First-principles data

With r²SCAN, we obtain for a carbon-for-nitrogen substitution (site 2 of 3) in Nb₄VN₅ (space group P6̄m2, No. 187) (1 in 20) an average DOS within approximately ±0.4 eV of the Fermi level of 0.220 states/eV per atom.
With r²SCAN, we obtain for Ir substituting for Sc in wolframite-type ScNbO4 (space group P2/c) (1 in 8) an energy of substitution of 8.72 eV.
Calculations on the (101) surface of Zr4NiP (space group P4/mcc) (8.1 Å film) with HSE06 (remark: doubtful: it includes the strain energy of another functional's geometry) yield a γ_surf of 1.81 J/m^2.
Calculations on the BaSr₂Zn(110) surface (space group P4mm, No. 99) (11.4 Å film) with r2SCAN+SOC (remark: doubtful: it includes the strain energy of another functional's geometry) yield a γ_surf of 0.43 J/m^2.
Calculations on the Sc₃Zn₄Si₂(101̄0) surface (space group P6̄2m, No. 189) (5.6 Å film) with SOGGA yield an average DOS within approximately ±0.2 eV of the Fermi level of 0.487 states/eV per atom.
Calculations on the CaYPt₄Sn₂(112̄0) surface (space group P6̄m2, No. 187) (9.0 Å film) with rev-vdW-DF2 (remark: doubtful: it includes the strain energy of another functional's geometry) yield a γ_surf of 1.22 J/m^2.
Calculations on a chlorine-for-sulfur substitution (site 1 of 5) in Sn₃Pt₂S₁₀ (space group C2/m, No. 12) (1 in 30) with HSE06+D3(BJ) (remark: doubtful: it includes the strain energy of another functional's geometry) yield an energy of substitution of 0.53 eV.
With TM, we obtain for the ScAuAgGa(110) surface (space group F4̄3m, No. 216) (6.9 Å film) (remark: doubtful: it includes the strain energy of another functional's geometry) a γ_surf of 1.38 J/m^2.
With LDA, we obtain for the neutral sulfur vacancy (5-fold site) in Sn₂Ge₃S₂Se₃ (space group Cm, No. 8) (50-atom cell) a calculated energy of the lowest unoccupied state relative to the highest occupied state of 0.031 eV.
Calculations on the Mg₂Cd₂HgS₅(010) surface (space group Cm, No. 8) (8.2 Å film) with HISS (remark: doubtful: it includes the strain energy of another functional's geometry) yield a γ_surf of 0.48 J/m^2.
With HSE06, we obtain for SrPb₂Te₂Se (space group C2, No. 5) a crystal density of 6.855 g/cm^3, an average nearest-neighbor distance of 3.160 Å, an a of 7.907 Å, a unit-cell edge length b of 13.75 Å, a c-axis length of 7.893 Å and a β angle of the conventional unit cell of 109.2 °.
Calculations on Pd₄Ni₂Si₅Ge₃ (space group Cm, No. 8) with GGA-PBEsol yield an E_f of -0.35 eV/atom.
With HSE06, we obtain for the ZrTiMo₂C₄(010) surface (space group C2/m, No. 12) (6.2 Å film) (remark: doubtful: it includes the strain energy of another functional's geometry) a γ_surf of 3.09 J/m^2.
With r²SCAN, we obtain for the (10-10) surface of TaCrN (space group P31m) (4.4 Å film) an average nearest-neighbor distance of 1.955 Å, an extent of the slab's atomic coordinates along the surface normal of 2.987 Å and a minimum nearest-neighbour distance of 1.934 Å.
With LDA, we obtain for ScMo₂Al₄ (space group I4/mmm, No. 139) a volume per atom of 15.8 Å³ per atom.
With MS-B86bl, we obtain for a phosphorus-for-carbon substitution (next to 3 Mo and 3 Nb) in Nb₂Mo₂AlC₃ (space group P6₃/mmc, No. 194) (16.7% P) an average DOS within approximately ±0.4 eV of the Fermi level of 0.523 states/eV per atom.
Calculations on the KTlCdSnTe₄(001) surface (space group I222, No. 23) (12.7 Å film) with r²SCAN yield a calculated minimum direct band gap of 1.490 eV.
Calculations on a neutral Zr-on-Ta antisite (site 3 of 5) in Zr3Ta5C8 (space group Cm) (48-atom cell, from the pure elements) with rMS-RPBEl (remark: doubtful: it includes the strain energy of another functional's geometry) yield a ΔEf of -0.67 eV.
With HSEsol, we obtain for the (100) surface of BeCd3S4 (space group I-42m) (11.2 Å film) (remark: doubtful: it includes the strain energy of another functional's geometry) a γ_surf of 1.16 J/m^2.
With AM05, we obtain for the Mg₂AgInS₄(010) surface (space group Cm, No. 8) (6.1 Å film) (remark: doubtful: it includes the strain energy of another functional's geometry) a γ_surf of 0.49 J/m^2.
With HSE06, we obtain for FeCu₂Al₄ (space group I4/mmm, No. 139) a calculated band gap Eg of 0.00 eV.
Calculations on Cu3VSeS3 (space group R3m) with r²SCAN yield a CBM effective mass of 1.76 m_e.
Calculations on a gallium-for-silicon substitution in wurtzite-stannite Cu₂MnSiSe₄ (1 in 4) with LDA yield a total spin moment ms of the cell of 19 μ_B and a maximum local spin moment of 4.286 μ_B.
With PET-OMAD-S (machine-learned potential), we obtain for an yttrium-for-calcium substitution (next to 6 Ca and 8 Pd) in Ca₃LaPd₄ (space group P4/mmm, No. 123) (1 in 12) an energy of substitution of -0.71 eV.